Simulation summary

We ran r2SCAN molecular dynamics on a PKA on the Ge sublattice of SiGe (F-43m, No. 216) ([-0.2 -1 -0.57] recoil in a 144-atom cell at 0 K, 4-fold Si coordination, launched 29° from the vector to a bonded neighbour, initial line of flight passing 1.2 Å from the Si atom 2.1 Å ahead) (remark: not checked against measurements) and found that its stored defect energy after relaxation (22.6 eV PKA) is 7.02 eV and its stored defect energy after relaxation (24.8 eV PKA) is 7.12 eV.

We ran r2SCAN molecular dynamics on a PKA on the Si sublattice of Si3N4 (β-Si3N4 crystal structure, CN = 4 (N), 182-atom box at 0 K, [-0.11 -0.13 0.24 1] recoil, 23° from a direct hit on a bonded neighbour, N atom 1.6 Å downrange at a lateral offset of 0.7 Å) (remark: not checked against measurements) and found that its stored defect energy after relaxation (56.3 eV PKA) is 10.37 eV and its stored defect energy after relaxation (61.6 eV PKA) is 10.20 eV.